HSE06 run on Ca(IO3)2·H2O (space group P21/c) finished: calculated smallest direct band-gap energy E_g,dir = 5.15 eV, bandgap calculated with spin–orbit coupling (SOC) = 5.07 eV, calculated SOC-corrected minimum direct gap = 5.11 eV
r2SCAN+rVV10 shifted to the HSE06 gap run on monoclinic CeAg3Cl7 (space group Cm) finished: calculated blueshift of the absorption onset from the bandgap = 0.12 eV, direct optical absorption onset E_onset at 10 μm⁻¹ = 1.63 eV, optical absorption coefficient for vertical transitions at a wavelength of 589 nm = 15 per μm, ideal solar cell efficiency for a 0.5 μm thick absorber with direct absorption only = 29.8 %
r2SCAN run on tetragonal Li2Zr2CoIrSn2 (space group P-4m2) finished: hole effective mass m_h* in the (001) plane = 1.1 m_e, c-axis hole mass m_h,c = 1.8 m_e
r2SCAN run on orthorhombic Y4MgGe4 (space group Pnma) finished: average Y Bader charge = 1.57 e, average Mg Bader charge = 1.50 e, average Ge Bader charge = -1.94 e
r2SCAN+rVV10 run on monoclinic KGe2Cl6 (space group C2/m) finished: centre of gravity of the occupied Cl 3p states with respect to the Fermi energy = -3.36 eV
r2SCAN run on monoclinic Sr2Pt3Al9 (space group C2/c) finished: bandgap calculated with spin–orbit coupling (SOC) = 0.00 eV
r2SCAN run on monoclinic Ni5Al (space group C2/m) finished: B_0 = 204 GPa
r2SCAN+rVV10 run on tetragonal SrLa2GaN (space group P4/mmm) finished: La–N nearest-neighbor distance = 2.53 Å, Sr–N nearest-neighbor distance = 2.57 Å, Sr–Ga nearest-neighbor distance = 3.57 Å
r2SCAN run on monoclinic Na3PaNp2S6 (space group C2/m), neptunium-237 Mössbauer spectra finished: Np Mössbauer shift δ (w.r.t. NpAl2) = 23 mm/s
HSE06 run on orthorhombic BaAu2SnTe4 (space group I222) finished: calculated smallest direct band-gap energy E_g,dir = 0.39 eV, bandgap calculated with spin–orbit coupling (SOC) = 0.39 eV, calculated SOC-corrected minimum direct gap = 0.39 eV
r2SCAN run on NaLiAs2S4 (space group P1) finished: As–S nearest-neighbor distance = 2.18 Å, Li–S nearest-neighbor distance = 2.68 Å, Na–S nearest-neighbor distance = 2.78 Å
r2SCAN run on tetragonal Y2RuSnC (space group P4/mmm) finished: principal component of the electric field gradient at the yttrium site = -14.1 ×10²¹ V/m², yttrium electric field gradient (EFG) asymmetry parameter = 0.63, principal component of the electric field gradient at the ruthenium site = -19.6 ×10²¹ V/m², ruthenium electric field gradient (EFG) asymmetry parameter = 0.00, size of the Ru NMR quadrupolar coupling C_Q = 218 MHz, highest zero-field quadrupole resonance frequency of the Ru nuclei = 65.4 MHz
HSE06 run on tetragonal K2NaBrF2 (space group P4/mmm) finished: calculated band gap E_g = 5.99 eV
r2SCAN run on NbPd5Cu2 (space group I4/mmm) finished: Nb 4d PDOS at E_F (states/eV/Nb atom) = 0.59, Pd 4d PDOS at E_F (states/eV/Pd atom) = 0.14, Cu 3d PDOS at E_F (states/eV/Cu atom) = 0.13
r2SCAN+rVV10 run on monoclinic C4S6 (space group P21/c) finished: average C Bader charge = -0.51 e, average S Bader charge = 0.34 e
r2SCAN+rVV10 run on Na3InPa2Te6 (space group C2/m) finished: cell volume per atom = 32.9 A^3/atom